Calculated properties

When Ni<sub>2</sub>CoCuIn<sub>8</sub> (space group P422, tetragonal) is calculated with r2SCAN+rVV10, the formation energy is -0.06 eV atom⁻¹.

When Zr<sub>6</sub>FeMg<sub>5</sub> (space group Immm, orthorhombic) is calculated with HSE06 (remark: doubtful: it includes the strain energy of another functional's geometry), the formation energy is 0.18 eV atom⁻¹.

We ran PBEsol on scandium pyrogermanate (space group C2/c, monoclinic) and found that its formation energy is -2.62 eV atom⁻¹.

We ran MACE-MPA-0 (machine-learned potential) on InAl<sub>2</sub>C (space group P6<sub>3</sub>/mmc, hexagonal) and found that its formation energy is 0.05 eV atom⁻¹.

We ran r²SCAN on InTlF<sub>6</sub> (space group R-3, rhombohedral) and found that its formation energy is -2.39 eV atom⁻¹.

When ordered Ti<sub>2</sub>Zn<sub>0.5</sub>Cd<sub>0.5</sub> (space group Pmmn, orthorhombic) is calculated with PBEsol, the formation energy is -0.12 eV atom⁻¹.

When ScTiPbN (space group P-6m2, hexagonal) is calculated with MACE-MPA-0 (machine-learned potential), the formation energy is -1.09 eV atom⁻¹.

We ran r2SCAN+D3(BJ) on Hf<sub>2</sub>TiSe<sub>3</sub>Te<sub>3</sub> (space group P3m1, trigonal) and found that its formation energy is -1.22 eV atom⁻¹.

We ran r²SCAN on RbAgBr<sub>3</sub> (space group I4/m, tetragonal) (remark: doubtful: it includes the strain energy of another functional's geometry) and found that its formation energy is -1.16 eV atom⁻¹.

When Fe<sub>3</sub>Ir<sub>2</sub>PdNi<sub>6</sub> (space group Pmm2, orthorhombic) is calculated with HSE06 (remark: doubtful), the formation energy is -0.24 eV atom⁻¹.

When In<sub>6</sub>AlAs<sub>2</sub>Bi<sub>5</sub> (space group Cm, monoclinic) is calculated with LDA (remark: doubtful: it includes the strain energy of another functional's geometry), the formation energy is -0.02 eV atom⁻¹.

We ran MS-B86bl on CoNi<sub>2</sub>Cd (space group P4/mmm, tetragonal) and found that its formation energy is 0.12 eV atom⁻¹.

When Cs<sub>2</sub>InCrI<sub>6</sub> (space group Fm-3m, cubic) is calculated with PET-OMat-S (machine-learned potential) (remark: not the ground state), the formation energy is -1.02 eV atom⁻¹.

When SrCu2S2 (space group P-3m1) is calculated with MS0, the formation energy is -0.93 eV atom⁻¹.

We ran MS-PBEl on Cs<sub>2</sub>RbAsF<sub>6</sub> (space group Fm-3m, cubic) and found that its formation energy is -2.43 eV atom⁻¹.

When AsSeO (space group I4/mmm, tetragonal) is calculated with HSE06 (remark: doubtful: it includes the strain energy of another functional's geometry), the formation energy is -0.23 eV atom⁻¹.